According to LAK on r2SCAN geometries, an O atom (bonded to 3 In and 1 Ga; 3.52 Å from the defect) at interstitial H (charge -1; as a hydroxyl; nearest metals Zn at 2.4 Å, Ga at 2.5 Å, In at 2.6 Å, In at 2.7 Å and Zn at 3.0 Å) in melt-quenched amorphous InGaZnO4 (quench rate 3 K/ps) (remark: such values missed their lab check; a learned potential made the glass; it may ionize in a larger cell; metals trap two of the electrons, and in HSE06 such forms are almost never as stable as charge +1; includes a lasting rearrangement of the glass) has a C_Q (e²qQ/h) of ¹⁷O of -2.77 MHz.